ScZr2Co intermetallic, (100)-cut slab, roughly 9 angstroms thick, using the ordered phase's crystallographic axes | DFT (PBEsol) | a-axis length 5.672 Å | b-axis length 8.916 Å | average nearest-neighbor distance 2.471 Å | distance between the outermost atomic planes 8.092 Å
tetragonal calcium zirconium vanadium oxide CaZrV2O8 in I-4m2, W replacing vanadium (site 1 of 2), substitution level 1/6 | vdW-DF (remark: doubtful: it includes the strain energy of another functional's geometry) | ΔE_sub 2.21 eV
tetragonal AuGa2 intermetallic in I4/mmm, Zn replacing Ga, doped at 1 in 16, biaxially strained by -1% in the (001) plane | PET-OMAD-S (machine-learned potential) | ΔE_sub 0.04 eV
orthorhombic In8Bi4SeS3 in C222 | r2SCAN meta-GGA | density 7.427 g cm⁻³ | average nearest-neighbor distance 2.815 Å | a-axis length 8.530 Å | b-axis length 11.82 Å | lattice parameter c 8.557 Å | average distance d_avg from Se to the 6 nearest atoms 2.977 Å
Sc3AuIn2 in P4/mmm, Zn substituting for In, 1 in 8 | PET-OMat-S (machine-learned potential) | ΔE_sub 0.22 eV
orthorhombic NaHgPO4 in Cmcm, Si replacing P, substitution level 1/4 | B3LYP | calculated max. energy gap near EF 1.619 eV | total magnetization of the cell 1 μB | largest single-site spin moment (m_max) 0.405 μB
orthorhombic Y2PdAuAl4 intermetallic in Amm2, (010) slab, 4.3 Å slab | DFT (PBEsol) | electron work function 4.05 eV
orthorhombic yttrium scandium indium nitride YScInN3 in Pmmn, (010) slab, 4.7 Å slab | HISS | conduction band minimum below the vacuum level 1.74 eV
trigonal Mg3Y3Rh2Zn intermetallic in P31m, Ti replacing Y, substitution level 1/9 | HSE06 hybrid DFT (remark: doubtful: it includes the strain energy of another functional's geometry) | ΔE_sub 1.47 eV
cubic SiN2 in Pa-3, (110) slab, 6.3 Å slab | DFT-LDA | calculated band gap 0.64 eV
orthorhombic Pt4CuAl3 intermetallic in Fmmm | EAM (force field) (remark: doubtful: it relaxed to a cell whose proportions differ from the given one's by over 8%) | bulk modulus 194 GPa
tetragonal V3Cr5 intermetallic in P4/mmm, neutral Cr vacancy (next to 8 V), 32-atom supercell | DFT-LDA | N(E) within ~0.4 eV of EF 0.805 states/eV per atom